At the DFT (PBEsol) level, NiTa2TiSi4 (Pmm2) (at 3 GPa) shows a maximum first-shell bond length around titanium of 2.864 angstrom and a (V − V_0)/V_0 of -1.817 %.